Simulation summary

We ran r²SCAN on NaAuF6 [R-3] (remark: doubtful) and found that its m_e* is 2.41 m_e.